r²SCAN run on titanium in P6₃/mmc, hexagonal, migration of the Cr interstitial (remark: this method missed its lab check; a lower path may be missing) finished: E_saddle,max − E_sub = 1.81 eV
PBEsol on r²SCAN geometries run on niobium in Im3̄m, cubic, migration of the Pd interstitial (remark: the same calculation in r2SCAN missed its lab check) finished: E_saddle,max − E_sub = 3.82 eV